Simulation summary

Within DFT-r2SCAN, Zr5Mn4Pd [P4/mmm] is found to have an enthalpy of formation of -0.1 eV/atom.
Within DFT-r2SCAN, Hf2ZrCo3 [Cmmm] is found to have a partial DOS of Hf 5d states at EF per eV and Hf atom of 0.48, a partial DOS of Zr 4d states at EF per eV and Zr atom of 0.62 and a partial DOS of Co 3d states at EF per eV and Co atom of 0.16.
CsEuO2 [P63/mmc] was studied in DFT-r2SCAN, where its mean Bader atomic volume of cesium equals 29.6 Å³, its mean Bader atomic volume of europium equals 16.0 Å³ and its mean Bader atomic volume of oxygen equals 15.9 Å³.
Ir5Al6 [Immm] was studied in DFT-r2SCAN, where its single-crystal elastic constant C11 equals 391 GPa, its single-crystal elastic constant C12 equals 133 GPa, its single-crystal elastic constant C13 equals 121 GPa, its single-crystal elastic constant C22 equals 420 GPa, its single-crystal elastic constant C23 equals 131 GPa and its single-crystal elastic constant C33 equals 363 GPa.
Within DFT-HSE06, MgNiO2 [I41/amd] is found to have a magnitude of the largest Ni magnetic moment within atomic spheres of 1.68 μB.
Within DFT-r2SCAN, KNaNdNbO5 [P4/nmm] is found to have an O 2p electron count per atom (filled states) of 4.9 and an O 2p-band center vs. VBM (occupied states) of -1.93 eV.
Within r2SCAN shifted to the HSE06 gap, Sr4ZrTi3O12 [Pmmm] is found to have a long-wavelength refractive index of 2.15, an electronic dielectric constant of 4.64, a 589 nm refractive index of 2.23, a long-wavelength birefringence of 0.005, an optical birefringence at 589 nm of 0.003 and a V-number of 21.
Within DFT-r2SCAN, Y8GeAs3Se4 [R-3m] is found to have an ωp of 4.34 eV, a root-mean-square Fermi velocity of 7.85 ×10⁵ m/s, an interconnect figure of merit ρλ of 21.1 ×10⁻¹⁶ Ω m², a minimum plasma frequency of 4.14 eV, a plasma frequency along the direction where it is highest of 4.43 eV and a ρλ along the most favorable axis of 20.6 ×10⁻¹⁶ Ω m².
Within r2SCAN+rVV10, LaYTeS [R3m] is found to have a reflection dip wavelength λ_dip of 500 nm and a R at the reflectance dip of 18 %.
AgAlSiSe4 [I-4] was studied in r2SCAN+rVV10, where its volume per atom equals 24 A^3/atom.
Within DFT-r2SCAN, Cs3Hg2F9 [P-3m1] is found to have an enthalpy of formation of -2.1 eV/atom.
Within DFT-r2SCAN, K4PaO5 [P-1] is found to have a magnetic polarization J of 0.063 T.
Cs3YAc2S6 [C2/m] was studied in DFT-HSE06, where its calculated E_gap equals 3.4 eV.
Within DFT-r2SCAN, Dy2Zn17 [R-3m] is found to have a CIE L* of 81, a CIELAB red-green coordinate a* of 2, a colour coordinate b* of -6 and a C* (CIELAB color) of 6.
La2Ni4Sn3Ge [P-4m2] was studied in DFT-r2SCAN, where its ωp equals 4.23 eV, its root-mean-square Fermi velocity equals 4.55 ×10⁵ m/s, its interconnect figure of merit ρλ equals 13.0 ×10⁻¹⁶ Ω m², its minimum plasma frequency equals 3.30 eV, its plasma frequency along the direction where it is highest equals 4.63 eV and its ρλ along the most favorable axis equals 10.9 ×10⁻¹⁶ Ω m².
Within r2SCAN+rVV10 shifted to the HSE06 gap, C12H34Cl2N4O2P2Pt [P-1] is found to have a n (λ = 589 nm, E at 37° to b) of 1.69, a refractive index at 589 nm at 24° to the c axis of 1.72 and a n (λ = 589 nm, E at 58° to b) of 1.72.
Within DFT-r2SCAN, YFeNiGe2 [I-4m2] is found to have a (ρλ)_max (worst transport axis) of 25.8 ×10⁻¹⁶ Ω m².
Within r2SCAN+U, Co3CrO8 [Cc] is found to have a modulus of elasticity in shear of 77.0 GPa, a tensile modulus of 199 GPa, a Poisson's ratio (μ) of 0.29, a volumetric mass density of 5.13 g/cm3, an inverse volume compressibility of 159 GPa and a Ranganathan–Ostoja-Starzewski anisotropy index of 0.16.
Within DFT-r2SCAN, Hf3ZrN [Pm-3m] is found to have a mean Bader charge on hafnium atoms of 0.63 e, a mean Bader charge on zirconium atoms of 0.20 e and a mean Bader charge on nitrogen atoms of -2.08 e.
VCu2Zn3 [P4/mmm] was studied in DFT-r2SCAN, where its ωp equals 5.06 eV, its root-mean-square Fermi velocity equals 7.41 ×10⁵ m/s, its interconnect figure of merit ρλ equals 15.2 ×10⁻¹⁶ Ω m², its minimum plasma frequency equals 2.87 eV, its plasma frequency along the direction where it is highest equals 5.85 eV and its ρλ along the most favorable axis equals 11.4 ×10⁻¹⁶ Ω m².
Within DFT-r2SCAN, MnCo5Ga4 [P4/mmm] is found to have an unscreened Drude plasma energy of 3.96 eV, a minimum unscreened ħω_p over polarizations of 2.38 eV, a first (lowest) plasmon energy of 18.31 eV, a solar-weighted absorptance of an optically thick sample of 48 %, a visible light transmittance of a 10 nm film of 30 % and an energy width ΔE of the hyperbolic window of 0.00 eV.
Within r2SCAN+U+rVV10, Ti3SIBr6 [P3m1] is found to have a hole effective mass in the ab plane of 4.7 m_0 and a hole effective mass along c of 4.3 m_0.
Within DFT-r2SCAN, NiCuAu [Cmcm] is found to have an interband ε2 at 0.5 eV of 61, an interband ε2 at 0.75 eV of 40, an interband ε2 at 1 eV of 31, an interband ε2 at 1.25 eV of 27, an interband ε2 at 1.5 eV of 24 and an interband ε2 at 2 eV of 18.
Y6GeAs2S3 [C2/m] was studied in DFT-r2SCAN, where its interband ε2 at 3 eV equals 7.1 and its interband ε2 at 5 eV equals 7.1.